Computed values

[r²SCAN] Cs3CoH6 [Fm-3m]: E_form = -0.27 eV per atom
[SG4] Zn4P2Sb3As3 [P1] (remark: doubtful: it includes the strain energy of another functional's geometry): E_form = 0.08 eV per atom
[BEEF-vdW] VNbO4 [I41/a] (remark: doubtful: it includes the strain energy of another functional's geometry): E_form = -2.43 eV per atom
[r2SCAN+rVV10] In2TeSe [P-3m1], 2D form, 1 layer thick (remark: doubtful: it includes the strain energy of another functional's geometry): E_form = -0.47 eV per atom
[GGA-PBEsol] Hf4PdPtNi2Si4 [Pm]: E_form = -0.85 eV per atom
[rMS-RPBEl] Fe2Al [I4/mmm] (remark: doubtful: it includes the strain energy of another functional's geometry): E_form = -0.23 eV per atom
[GGA-PBEsol] Fe6PdNi5 [Cmmm]: E_form = -0.04 eV per atom
[r²SCAN] Ti3Ru [Cmcm]: E_form = -0.40 eV per atom
[SevenNet-l3i5+D3(BJ) (machine-learned potential)] GeSSe [P21/c]: E_form = -0.31 eV per atom
[AM05] Sc2Pd2Ga [Immm] (remark: doubtful: it includes the strain energy of another functional's geometry): E_form = -0.82 eV per atom
[GGA-PBEsol] MoW3Os2Te8 [P1]: E_form = -0.14 eV per atom
[r²SCAN] Zr6AlAs2 [P-62m]: E_form = -0.84 eV per atom
[N12] Pt6Ir4AlCo [Amm2] (remark: not the ground state): E_form = -0.09 eV per atom
[r²SCAN] MgHgGa2Al2S6Se2 [P1]: E_form = -1.00 eV per atom
[HSE] IrPt2AgO6 [R3]: E_form = -0.25 eV per atom
[r2SCAN+rVV10] V3CrSe8 [R-3m], 2D form, 1 layer thick: E_form = -0.71 eV per atom